pair of neutral Cr and Zn atoms in vacuum, lowest electronic state found, relative to the separate atoms by scalar-relativistic MP2 (remark: not checked against measurements) => interaction energy ΔE_int at 2.2 Å 0.321 eV, interaction energy ΔE_int at 2.4 Å -0.068 eV
amorphous In-Ga-Zn oxide (In:Ga:Zn = 1:4:1), Ga atom (bonded to 4 O; 3.68 Å from the defect) at an O vacancy holding one H (charge +1; as H on metal; the missing O was bonded to 3 Ga; nearest metals Ga at 1.8 Å, Ga at 2.0 Å, Ga at 2.1 Å, Ga at 2.8 Å and Ga at 3.4 Å) by HSE06 on r2SCAN geometries (remark: such values missed their lab check; a learned potential made the glass) => ⁷¹Ga quadrupole coupling constant (C_Q) 17.1 MHz
O vacancy near an interface of the HfO2/SiO2/Si(001) stack, 1.1 Å into the amorphous SiO2 from interface 1, the upper (001) face of Si against SiO2, total charge 0, reaction: Si-Si + HF → Si-F + H-Si by RPBE + transition-state theory with a kT/h prefactor (remark: one path at one site in one model; may include a change elsewhere in the stack; not checked against measurements) => log10 k_f (k_f in s⁻¹, ZPE-corrected) at 125 °C 0.3, log10 k_f (k_f in s⁻¹, ZPE-corrected) at 400 °C 5.7, log10 k_r (s⁻¹, ZPE-corrected, T = 125 °C) -20.6, log10 k_r (s⁻¹, ZPE-corrected, T = 400 °C) -6.7
polar orthorhombic (Pca21) ZrO2 with Mn on 9.38% of the cation sites and compensating vacancies on 4.69% of the O sites, stress-free, one quasi-random Zr29Mn3O61 cell, single domain, axis 1 the long one and 3 along the polarization as counted from fluorite by DFT-r2SCAN (remark: not checked against measurements; a more distorted form of the stress-free polar phase is lower) => piezoelectric coefficient e33 -0.57 C/m², piezoelectric coefficient e31 -0.52 C/m², piezoelectric coefficient e32 -1.07 C/m², piezoelectric coefficient e15 0.12 C/m², piezoelectric coefficient e24 0.80 C/m²
amorphous Si3N4 with 4.3 NH2 and 4.3 NH per 100 Å² of surface, reaction [C2F3O2]* + Ru(tmm)(CO)3 → [C2F3O2]Ru(tmm)(CO)2* + CO (Ru(tmm)(CO)3 = tricarbonyl(trimethylenemethane)ruthenium) at a full inhibitor layer of CF3COOH (bound by CF3COOH + NH2* → C2O2F3* + NH3; 3.4 per nm²), 1.16 nm² cell, gas at 10 Pa by transition-state theory on rev-vdW-DF2//r2SCAN+rVV10 (remark: not checked against measurements; an unconfirmed saddle; its edge-sharing tetrahedra may be unusually reactive; one patch of a glass that a learned potential made; the slab has a lower form; with estimated vibrations) => log10 of the net turnover frequency in s⁻¹ at 150 °C, neglecting competing reactions -17.3, log10 of the net turnover frequency in s⁻¹ at 250 °C, neglecting competing reactions -14.1, log10 of the net turnover frequency in s⁻¹ at 350 °C, neglecting competing reactions -11.8
α-cristobalite SiO2(101) with 4.9 single silanols per nm², reaction O-[C3H9Si]* + Ru(EtCp)2 → O-Ru(EtCp)* + [C3H9Si]EtCp (Ru(EtCp)2 = bis(ethylcyclopentadienyl)ruthenium) at a full inhibitor layer of (dimethylamino)trimethylsilane (bound by SiMe3(NMe2) + H* → SiC3H9* + C2H7N; 2.5 per nm²), less one molecule per cell,, 1.63 nm² cell, gas at 10 Pa by transition-state theory on r2SCAN+rVV10 (remark: not checked against measurements; a higher saddle may lie on the way; from a constrained structure, not a true saddle; the separated products may be too high; with estimated vibrations) => log10 of the net turnover frequency in s⁻¹ at 150 °C, neglecting competing reactions -37.5, log10 of the net turnover frequency in s⁻¹ at 250 °C, neglecting competing reactions -30.9, log10 of the net turnover frequency in s⁻¹ at 350 °C, neglecting competing reactions -26.4
pristine W(110) compared to a-SiO2 with a surface OH density of 4.1 per nm², initial uptake of HfI4 after the inhibitor acetylacetone (enol) (100 Pa; a full layer wherever it stays), precursor at 10 Pa by transition-state theory on r2SCAN+rVV10 (no better than guessing on published processes) (remark: this method missed its lab check on sticking probabilities; first steps on ideal surfaces, not a film's selectivity; one patch of a glass that a learned potential made; the reference surface relaxed to a lower form; the slab has a lower form; this approach missed its lab check on selectivity) => log10 of the relative uptake rate on W(110) versus SiO2 at 150 °C -17.8
AlCl3 on the fully Si–F terminated Si(111) surface, coverage 0.87 per nm², intact by r2SCAN+rVV10 (remark: an idealized termination) => vacuum level shift ΔE_vac due to adsorption 0.73 eV
monoclinic InGaZnO4 (P2/m, #10), tungsten-vacancy pair (WIn–VIn), Ga and Zn ordered in rows, charge +2, spin 1, on the In site with 6 O at a mean 2.19 Å and the In site with 6 O at a mean 2.19 Å, about C2 symmetry by DD-PBE0 on HSE06 geometries => total gallium spin population 0.00 electrons, total indium spin population -0.02 electrons, total oxygen spin population 2.00 electrons, total tungsten spin population 0.00 electrons, total zinc spin population 0.02 electrons
reaction [Zn(C3H4N2)(H2O)5]²⁺ ⇌ [Zn(C3H4N2)(OH)(H2O)3]⁺ + H2O + H⁺ in aqueous solution, ligand, in any protonation state: pyrazole by ωB97M-V/C-PCM//B3LYP-D4 with no outer waters and a literature proton hydration energy (remark: the same calculation in ωB97M-V/SMD missed its lab check) => acid dissociation constant (pKa) at 25 °C 6.8
gaseous Pt(PF3), name: (trifluorophosphine)platinum by ωB97X-D3(BJ) => interatomic distance d(Pt-P) 2.050 Å
an isolated pair of neutral As and Lu atoms, lowest electronic state found, head-on collision, by centre-of-mass energy by scalar-relativistic Hartree-Fock (remark: not checked against measurements) => minimum internuclear distance at a collision energy of 1 eV 2.054 Å, minimum internuclear distance at a collision energy of 3 eV 1.946 Å, minimum internuclear distance at a collision energy of 10 eV 1.707 Å, minimum internuclear distance at a collision energy of 30 eV 1.434 Å, minimum internuclear distance at a collision energy of 100 eV 1.141 Å, minimum internuclear distance at a collision energy of 300 eV 0.895 Å
2H-AlN, substitutional arsenic impurity at the aluminum site (AsAl), neutral by PBEsol (partly with r2SCAN force constants) + T-matrix (remark: not checked against measurements) => frequency of resonant phonon scattering 3.2 THz
F interstitial in amorphous In-Ga-O (In:Ga = 3:1), at a site where it rests at charge -1 as a fluoride ion, with F bonded to In at 2.12 Å, In at 2.21 Å, Fermi level at the conduction band minimum, against ½F2 by HISS (remark: a learned potential made the glass; not checked against measurements; one site in one model) => formation energy at charge -1 -3.53 eV
gaseous MoClBr3⁻, quartet, anion of: tribromochloromolybdenum by ωB97X-D3(BJ) => interatomic distance d(Mo-Cl) 2.294 Å, center-to-ligand d_min(Mo–Br) 2.439 Å, longest centre–ligand distance r_max(Mo–Br) 2.504 Å, θ_min(Br–Mo–Br) 100 deg, widest Br–Mo–Br angle 142 deg, narrowest Br–Mo–Cl angle 100 deg
indium gallium oxide (amorphous, 1 In per 1 Ga), O atom (bonded to 1 In and 2 Ga; 3.31 Å from the defect) at an O vacancy (charge +2; the missing O was bonded to 1 In and 2 Ga; nearest metals Ga at 1.7 Å, Ga at 1.8 Å, In at 2.1 Å, Ga at 3.0 Å and Ga at 3.2 Å) by DFT-r2SCAN (remark: not checked against measurements; a learned potential made the glass; without the cell's charged background, about 0.2 eV higher per unit of positive charge; with the core hole its sign may differ) => initial-state O 1s core-level binding energy shift relative to the O average in the defect-free film 0.12 eV, change in the atom's initial-state O 1s binding energy on introducing the defect 0.03 eV